Computed values

ordered In0.5Ga0.5Se (space group P4/mmm, tetragonal), (1 1 0) surface plane, 11.5 Å thick layer / DFT-PBE / electron work function 4.56 eV
TaNbAsP (space group Imm2), (100) surface, 8.4 Å film / DFT-PBE / electron work function 4.72 eV
Mg4Sb2O (space group I4/mmm, tetragonal), (0 0 1) surface plane, 7.2 Å thick layer / vdW-DF / electron work function 4.07 eV
WZrSi2 (space group Pmc2_1, orthorhombic), (0 1 0) surface plane, 15.0 Å thick layer / DFT-PBE / electron work function 3.46 eV
YCBr (space group C2/m, monoclinic), ultrathin sheet, 1-layer / r2SCAN+rVV10 / electron work function 4.55 eV
face-centered cubic cobalt, (1 1 1) surface plane, 10.2 Å thick layer / optB88-vdW / electron work function 4.99 eV [expt.: Co (fcc, Fm-3m): work function 5 eV]
NiSi (space group Pmmn), (010) surface, 8.2 Å film / DFT-r2SCAN / electron work function 4.92 eV [expt.: NiSi (Pnma): work function 4.82 eV]
BiVS2Se2 (space group Pm, monoclinic), ultrathin sheet, 1-layer / DFT (LDA) / electron work function 5.70 eV